Computed values

r2SCAN run on FeS (P-6m2), on the lattice of TiS finished: density of states within about 0.2 eV of the Fermi energy = 0.549 states/eV per atom, mean magnitude of the group velocity on the Fermi surface = 2.201 10⁵ m/s, spin polarization near the Fermi level = -4.57 %, maximum local spin moment = 3.487 μB [lab value: unstrained FeS (hexagonal): ordered moment = 4 μB (for Fe, neutron diffraction)]
HSE06 run on intermetallic Co3PtNi2 (P2/m, No. 10), under uniaxial strain of +2.25% in the [010] direction finished: density of states within about 0.2 eV of the Fermi energy = 0.285 states/eV per atom, spin polarization near the Fermi level = -31.82 %, maximum local spin moment = 2.249 μB
LAK run on La (Im-3m) finished: density of states within about 0.2 eV of the Fermi energy = 2.622 states/eV per atom, mean magnitude of the group velocity on the Fermi surface = 3.007 10⁵ m/s
HSE06 run on Hf4ZrN4 (hafnium zirconium nitride) (I4/m, No. 87) finished: density of states within about 0.2 eV of the Fermi energy = 0.320 states/eV per atom